Within r2SCAN meta-GGA, an O atom (bonded to 2 Ga and 1 Zn; to 1 In and 2 Ga without the defect; 1.95 Å from the defect) at an O vacancy (charge +2; the missing O was bonded to 2 Ga and 1 Zn; nearest metals Zn at 1.7 Å, Ga at 2.6 Å, Ga at 2.8 Å, Ga at 3.6 Å and Ga at 3.7 Å) in a-InGaZnO4 at a low density of 5.24 g/cm³ (remark: not checked against measurements; a learned potential made the glass; includes a lasting rearrangement of the glass; without the cell's charged background, about 0.2 eV higher per unit of positive charge; with the core hole its sign may differ) is found to have an O 1s binding energy shift in the initial-state approximation, relative to the O mean in the pristine film of 0.51 eV and an O 1s binding energy shift without final-state effects, relative to the same atom in the absence of the defect of 0.47 eV.